* NbTi2SiC4 (space group P3m1): PET-OMAD-S (machine-learned potential) formation energy from the elements -0.1 eV per atom
* Y<sub>2</sub>Ni<sub>3</sub>B<sub>6</sub> (space group Cmmm, #65): PBEsol formation energy from the elements -0.6 eV per atom